First-principles data

* V-doped 2H-MoTe2 (P63/mmc) with 2% of Mo sites substituted (2.6×10²⁰ cm⁻³), bulk layered material, ordered neutral dopants, lattice constants fixed at pristine r2SCAN+rVV10 values, SOC neglected: r²SCAN on r²SCAN+rVV10 geometries (remark: not checked against measurements) Fermi level position below the VBM in a rigid-band model of the undoped host with the same number of holes 0.097 eV, density of states at E_F with the host bands unperturbed and E_F shifted to give the same hole concentration 5.3e+21 per eV per cm³
* ferroelectric orthorhombic hafnium oxide, point defect Re_{Hf}: r²SCAN with HSE06 band edges (remark: a further charge may be stable) lowest charge state that is stable -5 e
* molybdenum (Im-3m), Al-S complex formed by replacing two Mo atoms with one Al and one S, 108 atoms in the defect-free supercell: DFT (r2SCAN) (remark: not checked against measurements; may not be converged with the k-mesh; only an order of magnitude, with no vibrational entropy) equilibrium log₁₀[c_pair/(c_1 c_2)] in dilute solution at 100 °C (c_1 and c_2 for unpaired atoms, all concentrations per host atom) 1.0, equilibrium log₁₀[c_pair/(c_1 c_2)] in dilute solution at 400 °C (c_1 and c_2 for unpaired atoms, all concentrations per host atom) 0.8
* tetragonal SrTiO3 (I4/mcm), Pd on Ti's site, charge -2, spin 1, about Ci symmetry, nucleus: Pd with 6 O at 2.12 Å, part of the defect and with the most spin: hybrid DFT (HSE06) (remark: some of the distortion may be the host's own) ∫(ρ↑ − ρ↓) dV over the atom's Voronoi cell 1.388 electrons, net s-electron spin within the atom's projector augmented-wave sphere -0.001 electrons, p-projected spin magnetization within the atom's PAW sphere -0.004 electrons, N_d↑ − N_d↓ in the atom's PAW sphere 1.395 electrons